Simulation summary

Ca6Ta7N14 (#2)
functional: r2SCAN
bulk modulus: 195 GPa

AlMoF6 (#155)
functional: r2SCAN+U+rVV10
formation energy: -3.33 eV per atom

La3Ti2Ge4N11 (#106)
functional: HSE06, on the structure from r2SCAN
electronic permittivity in HSE06: 5.65

NpWO6 (#148)
functional: r2SCAN+U
density: 7.42 g/cm³
energy above competing phases: 70 meV/atom

LaCuC2 (#38)
functional: PBEsol
formation energy: 0.00 eV per atom

Y3In2Te6 (#166)
functional: vdW-DF-cx
formation energy: -1.01 eV per atom

Zn2Re2O9 (#12)
functional: r2SCAN
calculated band gap: 1.84 eV

CsNiCuP2 (#129), (001) facet, treated as non-magnetic
functional: r2SCAN
surface energy: 0.35 J/m²